First-principles data

| Formula | Case | Theory | Remark | Result |
|---|---|---|---|---|
| adsorbate-free Si(100) with buckled Si-Si dimers in a p(2×2) arrangement | N atom (bonded to 2 C and Si) of intact adsorbed SiH(NMe2)3, surface coverage 0.85 nm⁻² | HSE06 ΔSCF on r2SCAN+rVV10 geometries | its lab check passed, but had no case like this; at best metastable, as a reacted form is lower | N 1s XPS binding energy referred to the vacuum level of the surface before adsorption and calibrated to a single measured peak 405.45 eV |
| SiBr₄ adsorbate on a clean TiSi₂(001) substrate (C54 phase) | molecularly adsorbed at 0.64 per nm² | r2SCAN+rVV10 | partly dissociated, with a bond stretched by over 18%; the thin slab distorts; the surface is metastable, as it has a lower form; at best metastable, as a reacted form is lower in r2SCAN+rVV10 | d_min(Br_ads-Ti_surf) 2.54 angstrom; shortest adsorbate Si–surface Si bond length 2.57 angstrom; largest adsorption-induced change in Br-Si bond length 0.485 angstrom |
| c-boron nitride | N-on-B antisite, energetically preferred configuration in each charge state | r2SCAN | not checked against measurements | (+/0) donor level above the valence band 2.37 eV; pressure coefficient of the (+1/0) transition level relative to the valence band maximum 2 meV/GPa; ∂(E_CBM − ε(+1/0))/∂P 1 meV/GPa |
| beta-silicon carbide | Gd replacing C, q = +3, Gd relaxed off-site, no electron–phonon scattering, defect density 1e20 cm⁻³ | HSE06 (partly with r2SCAN force constants) + T-matrix and Boltzmann transport | the same calculation in r2SCAN missed its lab check on dopants that give free carriers; from a small supercell, whose images affect the defect strongly | average phonon-defect scattering rate at 2 THz due to the mass difference only 2.6 ns⁻¹; average phonon-defect scattering rate at 3 THz due to the mass difference only 27 ns⁻¹; average phonon-defect scattering rate at 4 THz due to the mass difference only 340 ns⁻¹; average phonon-defect scattering rate at 6 THz due to the mass difference only 180 ns⁻¹; average phonon-defect scattering rate at 8 THz due to the mass difference only 72 ns⁻¹; average phonon-defect scattering rate at 12 THz due to the mass difference only 76 ns⁻¹ |
| gas-phase electron-impact dissociative ionization e + RuF₂(CO)₂ → RuF(CO)₂⁺ + F + 2e | - | ωB97M-V//ωB97X-D3(BJ) | not checked against measurements; a ground state's spin is unsure | Eth (thermochemical, 0 K) 12.27 eV |
| pristine Ir(111) | Mg atom (bonded to 4 C, and to 3 Ir of the surface) of intact adsorbed MgCp2, surface coverage 0.98 nm⁻² | r2SCAN ΔSCF on r2SCAN+rVV10 geometries | its lab check passed, but had no case like this; partly dissociated, with a bond stretched by over 18%; its calibration, in a metal, may not carry over | Mg 2p3/2 BE (vs. EF, one-point calibration to experiment) 50.42 eV |
| a-InGaZnO (In:Ga:Zn = 1:3:6) | In atom (with a share of the trapped electrons; neighbours O at 2.23, 2.26, 2.33 and 2.43 Å; nearest metal Zn at 2.97 Å; 3.5 Å from the defect) at interstitial H (charge -1; as a hydroxyl; nearest metals Zn at 2.5 Å, Zn at 2.6 Å, In at 2.7 Å, Ga at 3.0 Å and Zn at 3.0 Å) | LAK on r2SCAN geometries | such values missed their lab check, which had only other elements; a learned potential made the glass; it may ionize in a larger cell; metals trap two of the electrons, and in HSE06 such forms are almost never as stable as charge +1; includes a lasting rearrangement of the glass | C_Q (e²qQ/h) of ¹¹⁵In -250 MHz; quadrupolar asymmetry parameter ηQ 0.47 |
| gas-phase dissociation Co(MeCp)(CO)2 → Co(CO)2 + MeCp | - | B2GP-PLYP-D3(BJ)//ωB97X-D3(BJ) | not checked against measurements; spin-contaminated | D_0 3.86 eV |